Relaxed structures from a DFT study of interstitial B near the interface of HfO2/SiO2 on Si(001) (model 2)

They can include metastable forms and reference structures, such as a clean host or a free molecule. Learned potentials proposed many of the starting structures, and made any amorphous part.

A periodic cell (BH8Hf66O260Si244, net moment 1 μB), relaxed in HSE06:
579
Lattice="10.8885 10.8885 0 -10.8885 10.8885 0 -0.2638 -0.329 39.0348" pbc="T T T"
O -2.938 7.967 0.215
O 7.942 7.955 0.226
O 2.724 8.059 0.288
O 2.724 18.948 0.284
O -8.221 13.433 0.375
O 2.668 13.456 0.372
Si 1.639 6.883 0.621
Si -1.87 9.157 0.571
Si 9.002 9.154 0.575
Si -3.531 12.494 0.646
Si 1.639 17.772 0.621
Si -1.933 3.418 0.742
Si -4.054 6.867 0.688
Si 6.825 6.857 0.699
Si 1.577 12.305 0.745
Si 7.333 12.494 0.664
Si -1.92 14.31 0.743
Si -7.056 9.175 0.757
Si 3.835 9.173 0.755
Si -9.318 12.288 0.753
Si -7.144 14.573 0.812
Si 3.748 14.59 0.814
Si -0.121 8.008 1.759
Si -0.126 18.899 1.755
Si -2.871 5.223 1.925
Si -5.424 13.384 1.868
Si 5.456 13.395 1.881
Si -2.869 16.107 1.928
Si -0.126 2.515 1.968
Si -0.119 13.406 1.972
Si 2.614 5.292 2.074
Si -5.529 8.017 2.09
Si 5.355 8.015 2.097
Si -8.225 10.708 2.061
Si -2.8 10.741 2.05
Si 2.664 10.714 2.05
Si 8.08 10.74 2.059
Si 2.615 16.188 2.08
Si -1.433 6.618 3.209
Si -1.433 17.507 3.209
Si 1.2 3.925 3.346
Si 1.209 9.329 3.271
Si -6.797 12.071 3.32
Si 4.085 12.073 3.323
Si -4.202 14.785 3.331
Si 6.686 14.795 3.336
Si 1.206 20.213 3.274
Si 4.012 6.609 3.413
Si -4.196 9.418 3.403
Si 6.688 9.415 3.41
Si -1.374 12.02 3.394
Si 9.512 12.019 3.396
Si 1.203 14.818 3.35
Si 4.016 17.504 3.413
Si -2.781 7.985 4.633
Si -8.229 13.446 4.635
Si 2.658 13.447 4.64
Si -2.782 18.872 4.635
Si -0.132 5.296 4.684
Si 2.594 7.996 4.666
Si -0.053 10.662 4.736
Si -2.797 13.425 4.666
Si 8.09 13.428 4.666
Si -5.531 16.122 4.734
Si 5.357 16.127 4.739
Si -0.132 16.186 4.686
Si 2.594 18.885 4.668
Si -0.055 21.551 4.736
Si -5.544 10.736 4.77
Si 5.34 10.737 4.772
Si -1.467 3.912 6.039
Si -4.147 6.63 6.022
Si 1.256 6.633 6.035
Si -9.566 12.065 6.018
Si 1.321 12.066 6.021
Si -1.467 14.8 6.039
Si -4.148 17.514 6.02
Si 1.257 17.521 6.037
Si -6.934 9.347 6.053
Si -1.447 9.322 6.058
Si 3.953 9.346 6.053
Si -4.151 12.095 6.066
Si 6.735 12.097 6.065
Si -6.908 14.783 6.069
Si 3.981 14.785 6.071
Si -1.448 20.21 6.059
Si -0.064 2.54 7.36
Si -2.815 5.274 7.404
Si 2.619 5.279 7.401
Si -5.541 7.976 7.376
Si -0.085 7.973 7.418
Si 5.348 7.974 7.374
Si -8.258 10.715 7.424
Si -2.809 10.707 7.402
Si 2.629 10.714 7.424
Si 8.078 10.708 7.402
Si -5.514 13.445 7.422
Si -0.065 13.429 7.362
Si 5.374 13.446 7.423
Si -2.815 16.161 7.404
Si 2.619 16.168 7.403
Si -0.085 18.862 7.418
Si 1.268 3.906 8.744
Si -4.178 9.329 8.739
Si 6.71 9.329 8.737
Si -6.874 12.068 8.75
Si -1.434 12.081 8.734
Si 4.015 12.067 8.75
Si 9.455 12.081 8.732
Si 1.268 14.794 8.745
Si -1.453 6.618 8.763
Si 3.988 6.633 8.765
Si 1.264 9.345 8.774
Si -4.161 14.819 8.785
Si 6.728 14.819 8.786
Si -1.453 17.507 8.762
Si 3.989 17.522 8.766
Si 1.265 20.234 8.774
Si -0.106 5.249 10.11
Si -2.817 7.977 10.113
Si 2.637 8.001 10.146
Si -5.527 10.692 10.091
Si -0.133 10.685 10.105
Si 5.362 10.692 10.091
Si -8.229 13.446 10.08
Si 2.66 13.445 10.08
Si -2.751 13.469 10.118
Si 8.138 13.468 10.118
Si -0.107 16.139 10.11
Si -5.538 16.171 10.136
Si 5.351 16.171 10.136
Si -2.817 18.866 10.112
Si 2.636 18.89 10.146
Si -0.133 21.574 10.105
Si -9.626 12.071 11.359
Si -4.127 12.057 11.378
Si 1.263 12.071 11.359
Si 6.762 12.056 11.379
Si -4.162 6.634 11.495
Si 1.228 6.618 11.452
Si -1.494 9.335 11.504
Si -6.87 9.37 11.502
Si 4.018 9.37 11.502
Si -6.877 14.783 11.48
Si 4.012 14.783 11.48
Si -4.162 17.523 11.494
Si 1.228 17.507 11.453
Si -1.494 20.224 11.504
Si -1.416 3.935 11.557
Si -1.416 14.825 11.556
Si 0.021 2.511 12.807
Si 2.601 5.268 12.784
Si -2.858 10.742 12.832
Si 8.03 10.741 12.835
Si -8.304 10.771 12.753
Si 2.583 10.77 12.753
Si -5.442 13.381 12.754
Si 0.023 13.401 12.806
Si 5.446 13.38 12.755
Si 2.602 16.158 12.783
Si -2.84 5.292 12.919
Si -0.148 7.94 12.851
Si -5.47 8.03 12.865
Si 5.419 8.03 12.866
Si -2.84 16.183 12.919
Si -0.149 18.83 12.852
Si 4.001 6.621 14.087
Si 1.259 9.357 14.081
Si -6.918 12.135 14.075
Si -1.397 12.068 14.104
Si 3.969 12.134 14.076
Si 9.489 12.067 14.109
Si 4.002 17.51 14.087
Si 1.26 20.247 14.081
Si 1.378 3.841 14.223
Si -4.157 14.699 14.226
Si 1.378 14.732 14.223
Si 6.731 14.697 14.228
Si -1.543 6.687 14.347
Si -4.226 9.478 14.308
Si 6.662 9.477 14.311
Si -1.543 17.577 14.348
Si -5.928 15.779 15.302
Si 4.96 15.779 15.302
Si -0.346 4.927 15.369
Si -8.083 8.17 15.358
Si 2.803 8.168 15.359
Si -0.238 10.535 15.424
Si -7.494 13.997 15.411
Si 3.393 13.997 15.41
Si -0.345 15.819 15.37
Si -0.237 21.423 15.426
Si -2.508 2.659 15.538
Si -6.013 10.539 15.528
Si 4.873 10.537 15.529
Si -2.505 13.55 15.53
Si -2.606 8.46 15.681
Si 8.283 8.461 15.687
O -1.463 3.859 15.892
O -7.018 9.296 15.886
O 3.869 9.294 15.887
O -1.46 14.748 15.891
O -1.356 9.465 15.993
O -1.354 20.354 15.996
O 2.078 7.471 16.635
H -10.475 11.169 16.605
H 0.412 11.17 16.603
O 2.081 18.363 16.636
H 5.267 5.242 16.717
O 0.44 5.345 16.709
H 5.265 16.13 16.717
O 0.438 16.24 16.712
O -2.832 12.784 16.929
O 8.054 12.788 16.942
O -5.831 11.287 16.974
O 5.054 11.286 16.974
O -7.09 13.592 16.979
O 3.795 13.592 16.978
O -3.322 8.324 17.166
O 7.571 8.325 17.174
Si 1.183 6.48 17.52
Si 1.186 17.373 17.521
Si -6.234 12.57 17.893
Si 4.646 12.566 17.894
O 0.017 7.355 18.206
O 0.023 18.252 18.21
Si -3.272 12.347 18.427
Si 7.608 12.348 18.438
O 2.128 5.637 18.536
O -3.307 10.711 18.491
O 7.58 10.711 18.502
O 2.136 16.529 18.532
Si -3.31 9.101 18.596
Si 7.577 9.1 18.606
O -4.796 12.95 18.582
O 6.081 12.946 18.588
O -6.981 7.428 19.073
O 3.893 7.429 19.067
O -7.286 12.38 19.139
O 3.586 12.373 19.133
O -2.005 8.597 19.42
O -6.745 9.959 19.391
O 4.139 9.957 19.391
O -2.005 19.484 19.433
O -4.567 8.548 19.488
O 6.315 8.547 19.49
O -2.23 12.916 19.533
O -2.248 2.032 19.553
Si -0.55 7.901 19.601
Si -0.542 18.796 19.606
Si 3.067 6.192 19.71
Si 3.076 17.078 19.707
Si -6.137 8.55 19.869
Si 4.742 8.545 19.865
Si -7.258 11.219 20.23
Si 3.63 11.217 20.231
O 4.175 5.174 20.254
O 0.561 8.785 20.297
O 4.171 16.056 20.267
O 0.571 19.676 20.304
O -0.427 3.804 20.578
O -0.932 6.6 20.558
O -0.415 14.696 20.558
O -0.919 17.494 20.562
Si -1.247 2.401 20.812
O -4.118 5.812 20.774
Si -1.231 13.29 20.792
O -4.101 16.695 20.765
O 2.014 6.578 20.91
O -8.671 10.784 20.941
O 2.025 17.47 20.905
O -0.164 1.154 20.998
O 2.227 10.776 20.96
O -0.143 12.052 20.989
Si -5.467 16.009 21.28
Si 5.414 16.01 21.298
O -6.637 8.383 21.419
O 4.238 8.369 21.414
O -6.313 11.557 21.48
O 4.597 11.573 21.457
Hf -2.632 6.718 21.693
Hf 1.94 8.52 21.727
O -3.909 10.467 21.726
O -5.303 14.461 21.659
O 5.574 14.463 21.688
Hf -2.622 17.604 21.69
Hf 1.966 19.406 21.721
Hf 0.238 5.253 21.825
O 6.999 10.484 21.765
Hf 0.253 16.132 21.814
Si -9.876 11.442 21.918
Si 1.016 11.445 21.927
O -2.111 2.449 22.191
O -1.791 8.65 22.245
O -2.102 13.337 22.166
O -1.79 19.554 22.277
Si -5.199 11.111 22.516
Si 5.673 11.1 22.524
O 6.813 7.949 22.62
O -4.063 7.963 22.661
Si 7.679 9.346 22.706
Si -3.19 9.366 22.684
O -10.199 10.028 22.698
O 0.666 10.033 22.697
O -1.696 5.456 22.8
O -5.804 5.764 22.811
O 5.08 5.754 22.791
O -1.676 16.338 22.789
O -9.232 12.484 22.922
O 1.666 12.481 22.934
O 0.558 7.379 22.986
O 0.593 18.259 22.972
O -0.006 3.733 23.076
O 2.02 5.045 23.139
O 0.009 14.607 23.057
O 2.043 15.919 23.122
O -4.811 12.384 23.447
O -7.953 8.195 23.524
O 2.907 8.196 23.519
O 6.047 12.37 23.476
Hf -5.955 7.731 23.65
Hf 4.911 7.737 23.612
O 5.336 9.958 23.644
Hf -5.465 14.433 23.596
Hf 5.409 14.431 23.623
O -5.488 9.992 23.689
Hf -1.768 3.34 23.93
Hf -1.758 14.219 23.906
Hf -0.531 8.884 24.047
Hf -0.477 19.748 24.041
Hf 1.621 3.204 24.117
O 8.03 9.989 24.148
O -2.749 10.077 24.067
Hf 1.625 14.094 24.127
O -3.667 14.882 24.247
O -3.688 3.991 24.28
O -7.201 13.723 24.284
O 3.687 13.716 24.327
Hf 1.949 6.583 24.478
Hf 1.977 17.456 24.466
O -1.944 7.758 25.02
O -1.908 18.604 24.959
O -0.123 2.429 25.215
O 3.811 6.579 25.183
Hf -4.196 11.281 25.224
Hf 6.697 11.312 25.243
O -0.12 13.312 25.209
O 3.834 17.449 25.183
O -4.743 7.548 25.326
O 6.149 7.522 25.255
O -2.612 12.756 25.258
O 8.28 12.763 25.277
O 0.665 16.114 25.343
O 0.641 5.258 25.38
O 0.066 10.271 25.431
O 0.065 21.14 25.44
O 0.647 7.852 25.624
O 0.676 18.716 25.601
O -5.647 15.287 25.812
O -1.789 4.505 25.913
O 5.223 15.278 25.876
O -1.778 15.375 25.901
O 2.056 3.358 26.13
O -5.048 12.871 26.089
O 2.05 14.233 26.149
Hf -0.895 17.229 26.114
Hf -0.92 6.369 26.154
O 5.836 12.872 26.154
Hf -1.064 0.847 26.32
Hf -1.079 11.739 26.29
Hf -3.708 3.625 26.403
Hf 7.537 8.576 26.378
O 5.716 10.059 26.421
Hf 3.928 13.645 26.43
Hf -6.942 13.659 26.379
Hf -3.705 14.498 26.364
Hf -3.391 8.577 26.502
O -5.164 10.07 26.482
O -2.669 10.498 26.545
O 8.227 10.509 26.565
Hf 5.181 6.318 26.74
Hf -5.715 6.308 26.783
Hf 0.225 3.727 27.015
Hf 0.231 14.598 27.023
O -7.768 8.801 27.23
O 3.083 8.842 27.24
Hf -9.67 9.446 27.181
Hf 1.181 9.435 27.162
O -7.5 11.899 27.264
O 3.343 11.868 27.258
O -4.033 5.255 27.537
O -1.913 7.582 27.527
O -4.029 16.136 27.496
O -1.911 18.447 27.458
O -1.137 2.344 27.698
O -1.154 13.22 27.689
O 6.299 7.807 27.785
O -0.163 16.435 27.85
O 0.101 0.083 27.893
O -0.2 5.553 27.885
O -4.617 7.788 27.898
O 0.045 10.949 27.899
Hf 4.512 10.156 28.106
Hf -6.407 10.144 28.166
O 3.844 6.263 28.251
O -3.659 13.695 28.279
O 7.255 13.709 28.303
O 3.859 14.377 28.336
O -6.941 14.452 28.254
O 3.823 17.09 28.256
O 1.126 2.722 28.504
O 0.747 8.023 28.486
O 1.113 13.597 28.532
O 0.75 18.885 28.453
O 6.499 10.158 29.041
O -4.432 10.14 29.131
Hf -7.963 12.891 29.139
O -8.571 10.003 29.192
O 2.329 10.086 29.241
Hf 2.887 12.748 29.182
Hf -0.955 7.118 29.337
Hf 2.733 7.793 29.296
Hf -0.953 18.014 29.277
Hf 2.714 18.611 29.273
O 4.638 11.751 29.41
Hf -0.33 1.423 29.49
Hf -3.709 4.502 29.534
O -6.31 11.746 29.483
Hf -0.383 12.277 29.458
Hf -3.696 15.421 29.465
O 4.495 8.663 29.619
Hf -4.311 12.194 29.579
Hf 6.637 12.178 29.568
O -6.44 8.62 29.676
O -2.296 11.703 29.714
O 8.651 11.686 29.673
O -1.964 16.308 29.723
O -2.013 5.456 29.791
Hf 6.452 8.185 29.817
O 6.015 6.104 29.927
Hf -4.517 8.126 29.946
Hf 4.172 4.876 29.974
O -4.97 6.019 29.993
Hf 4.124 15.657 30.005
O -2.305 19.342 30.052
O -2.363 8.416 30.161
O -5.22 14.149 30.232
O 5.668 14.091 30.259
O -9.259 12.159 30.518
O 1.482 12.153 30.511
O 2.719 16.936 30.526
O 2.848 3.449 30.642
O 2.818 6.161 30.569
O -0.402 10.488 30.809
O 10.539 10.506 30.798
O 2.893 14.155 30.805
O -0.34 2.826 31.038
O -0.103 6.367 30.989
O -0.167 17.347 31.01
O 1.764 8.253 31.101
O -0.396 13.756 31.053
O 1.776 19.126 31.075
Hf -9.251 10.216 31.193
Hf 1.623 10.211 31.224
Hf -2.371 10.312 31.252
Hf 8.552 10.337 31.259
O -3.021 3.777 31.358
O -3.045 14.771 31.367
O 7.008 11.982 31.514
O -3.965 12.08 31.529
Hf -1.135 4.648 31.571
Hf -1.159 15.633 31.575
O 6.818 9.183 31.661
O -4.17 9.279 31.739
Hf 1.387 13.626 32.03
Hf 1.579 2.736 32.091
O 3.376 10.39 32.092
O 4.933 15.597 32.138
O -5.841 15.79 32.06
O -7.526 10.2 32.203
Hf 1.581 6.512 32.266
Hf 6.158 13.758 32.311
Hf -4.65 13.88 32.278
Hf 1.561 17.446 32.254
O 0.867 4.559 32.519
O -5.35 7.32 32.508
O 0.823 15.493 32.481
O 5.308 7.535 32.673
O 4.647 12.558 32.842
B -6.998 13.071 32.835
O -9.798 11.576 32.937
O 1.144 11.654 32.935
Si -6.114 5.99 33.131
Si 6.195 8.805 33.126
Si 4.761 6.073 33.162
Si -4.65 8.638 33.157
O -2.028 10.361 33.229
O 8.879 10.356 33.232
O -1.832 5.3 33.288
Si 4.201 11.081 33.278
O -6.112 12.166 33.251
O -1.864 16.252 33.297
O 3.234 17.228 33.321
O 3.19 6.204 33.398
Si -6.816 10.653 33.536
O 0.599 7.588 33.599
O 0.584 18.462 33.631
O 5.376 10.057 33.73
O -5.675 9.609 33.966
O -3.391 8.382 34.14
O 7.399 8.47 34.164
O -4.391 14.216 34.187
O 6.558 14.22 34.181
Si 1.695 11.837 34.447
O 1.602 13.528 34.407
O 1.538 2.544 34.495
O -5.288 5.767 34.488
O 5.646 5.798 34.479
Si -9.324 11.746 34.467
Si -2.292 9.528 34.592
Si 8.558 9.552 34.603
O 3.186 11.277 34.571
O -7.89 11.015 34.706
Si -1.639 5.128 34.865
Si -1.642 16.024 34.866
O -0.688 14.701 35.021
O -0.717 3.798 35.099
Si 0.055 7.63 35.096
Si 0.026 18.52 35.125
Si -4.495 4.549 35.202
O -0.924 8.92 35.219
Si -4.507 15.45 35.204
O -0.984 19.781 35.232
O -0.864 6.371 35.515
Si 0.775 3.524 35.616
Si 0.807 14.46 35.554
O -0.87 17.244 35.554
O -3.022 4.998 35.68
O -10.27 11.27 35.677
O 0.788 11.298 35.654
O -3.013 15.83 35.684
O 1.624 4.854 35.826
O -2.973 10.358 35.827
O 7.921 10.419 35.834
O 1.631 15.798 35.789
O 1.336 7.512 36.117
O 1.316 18.428 36.143
O -5.42 15.162 36.498
O 5.482 15.154 36.503
Si 1.917 6.143 36.778
Si 1.924 17.058 36.781
O 0.729 13.552 36.886
O 0.699 2.635 36.961
O 3.531 6.165 36.978
Si 0.242 12.008 37.013
O 3.54 17.063 36.97
Si 0.18 1.103 37.066
O -1.356 11.937 37.096
O -1.414 1.085 37.22
Si -2.531 10.838 37.304
Si 8.312 10.851 37.335
Si 4.674 5.17 37.572
Si 4.686 16.066 37.564
O -3.756 11.544 38.125
O 1.127 5.883 38.184
O -1.899 9.62 38.19
O 8.946 9.61 38.189
O 7.068 11.526 38.152
O 1.14 16.765 38.183
O 0.861 11.34 38.338
H -1.827 3.494 38.398
O -5.128 6.049 38.399
O 5.749 6.033 38.414
O -10.043 11.299 38.359
H -1.807 14.371 38.395
O 3.949 4.074 38.485
O 3.957 14.985 38.492
H -6.696 9.442 38.582
H 4.199 9.433 38.58
